DFT results

With HSE06 hybrid DFT, we obtain for triclinic PtCu$_4$Ni$_2$ (P$\bar{1}$) (remark: doubtful: it includes the strain energy of another functional's geometry) an energy of mixing from PtNi6 and PtCu6 in the R-3 structure of 135.3 meV/atom.